DFT results

With r2SCAN + SOC, we obtain for KNb₅O₁₃ (space group Pbcm) a valence-band spin-splitting energy of 0.00 meV, a linear-in-k valence-band spin-splitting parameter of 0.00 eV Å, a spin splitting of the conduction band of 0.00 meV and a linear spin-splitting coefficient of the conduction band of 0.00 eV Å.
With r2SCAN + SOC, we obtain for ilmenite LiNbO₃ a valence-band spin-splitting energy of 0.00 meV, a linear-in-k valence-band spin-splitting parameter of 0.00 eV Å, a spin splitting of the conduction band of 0.00 meV and a linear spin-splitting coefficient of the conduction band of 0.00 eV Å.
With r2SCAN + SOC, we obtain for pyrochlore Sc₂Ge₂O₇ a valence-band spin-splitting energy of 0.00 meV, a linear-in-k valence-band spin-splitting parameter of 0.00 eV Å, a spin splitting of the conduction band of 0.00 meV and a linear spin-splitting coefficient of the conduction band of 0.00 eV Å.
With r2SCAN + SOC, we obtain for Ag3As11 (space group Cm) a valence-band spin-splitting energy of 11 meV, a linear-in-k valence-band spin-splitting parameter of 0.20 eV Å, a spin splitting of the conduction band of 0.00 meV and a linear spin-splitting coefficient of the conduction band of 0.12 eV Å.
Calculations on MgGaRhO₄ (space group Imma) with r2SCAN + SOC yield a valence-band spin-splitting energy of 0.00 meV, a linear-in-k valence-band spin-splitting parameter of 0.00 eV Å, a spin splitting of the conduction band of 0.00 meV and a linear spin-splitting coefficient of the conduction band of 0.00 eV Å.
Calculations on Zr₂NiRuBi₂ (space group I4̄2d) with r2SCAN + SOC yield a valence-band spin-splitting energy of 6 meV, a linear-in-k valence-band spin-splitting parameter of 0.22 eV Å and a spin splitting of the conduction band of 0.00 meV.
Calculations on K2Ac2Zr3O10 (space group I4/mmm) with r2SCAN + SOC yield a valence-band spin-splitting energy of 0.00 meV, a linear-in-k valence-band spin-splitting parameter of 0.00 eV Å, a spin splitting of the conduction band of 0.00 meV and a linear spin-splitting coefficient of the conduction band of 0.00 eV Å.
With r2SCAN + SOC, we obtain for VO2F (space group Pbcm) a valence-band spin-splitting energy of 0.00 meV, a linear-in-k valence-band spin-splitting parameter of 0.00 eV Å, a spin splitting of the conduction band of 0.00 meV and a linear spin-splitting coefficient of the conduction band of 0.00 eV Å.